DFT results

## orthorhombic TiTaSi₄ (No. 22), (110) surface, 4.1 Å film
PET-OMAD-S (machine-learned potential) results
surface formation energy: 1.99 J m⁻²

## TiCoCuAl (Pmm2), (110) surface, 4.4 Å film
SevenNet-l3i5 (machine-learned potential) results
surface formation energy: 1.49 J m⁻²

## tetragonal Ga₂InAsSb₂ (No. 119), (100) surface, 11.0 Å film
PBE+D3 results
remark: doubtful: it includes the strain energy of another functional's geometry
surface formation energy: 0.40 J m⁻²

## cubic gallium antimonide, (110) surface, 8.8 Å film
PBE+rVV10L results
remark: doubtful: it includes the strain energy of another functional's geometry
surface formation energy: 0.57 J m⁻²

## monoclinic ordered NiGe₀.₅Si₀.₅ (No. 11), (010) surface, 6.8 Å film
r2SCAN results
remark: doubtful: it includes the strain energy of another functional's geometry
surface formation energy: 1.75 J m⁻²

## YIn2N3 (Immm), (010) surface, 9.6 Å film
PET-OMAD-S+D3(BJ) (machine-learned potential) results
surface formation energy: 1.39 J m⁻²

## orthorhombic TaNbAsP (No. 44), (010) surface, 5.1 Å film
PBEsol results
remark: doubtful: it includes the strain energy of another functional's geometry
surface formation energy: 2.79 J m⁻²

## Pb2SnSeTe2 (Imm2), (100) surface, 8.9 Å film
r2SCAN results
surface formation energy: 0.25 J m⁻²

## ZrNb2 (Fmmm), (010) surface, 19.7 Å film
PET-OMAD-S (machine-learned potential) results
surface formation energy: 1.71 J m⁻²

## rhombohedral HgZnSSe (No. 160), (11-20) surface, 12.2 Å film
PBEsol results
surface formation energy: 0.31 J m⁻²

## alpha-zirconium monosilicide, (100) surface, 13.9 Å film
PET-MAD-S 1.6 (machine-learned potential) results
surface formation energy: 2.56 J m⁻²

## rhombohedral zinc tin nitride (No. 160), (11-20) surface, 6.8 Å film
LDA results
surface formation energy: 1.62 J m⁻²

## Ni2CuZn (Fm-3m), (110) surface, 4.0 Å film
PET-OMat-S (machine-learned potential) results
surface formation energy: 1.61 J m⁻²

## zinc blende hafnium carbide, (110) surface, 7.1 Å film
revTPSS results
remark: doubtful: it includes the strain energy of another functional's geometry
surface formation energy: 2.09 J m⁻²
observed: HfC (phase not stated): mean surface energy = 1.825 J/m² (1773 K, multiphase equilibrium)

## tetragonal PdAu₂ (No. 139), (001) surface, 17.8 Å film
PET-MAD-S 1.6 (machine-learned potential) results
surface formation energy: 1.08 J m⁻²

## Mg3ZnO4 (R-3m), (11-20) surface, 6.0 Å film
PBE results
surface formation energy: 1.85 J m⁻²